Simulation summary

Q: What does DFT-PBEsol give for HfTi2Zn3 [#123]?
A: The second-order elastic constant C44 is 98.83 GPa and the Poisson's ratio νH in the Hill approximation is 0.320.

Task: estimate the DFT-PBEsol result for RbLaSnBr6 [P312].
Answer: lowest ω_opt(Γ) (< 0 if imaginary) 13.71 cm^-1, relative permittivity εr (electronic contribution, averaged over directions) 3.432, n∞ (orientational average) 1.853 and double refraction (ne − no) -0.188

Q: What does RS-DDH+SOC give for LaAgMo2O8 [I-4] (at 20 GPa)?
A: The calculated minimum vertical band gap is 3.325 eV.

Task: estimate the DFT-HSE06 result for Sc3InN4 [#139].
Answer: calculated electronic band gap 1.62 eV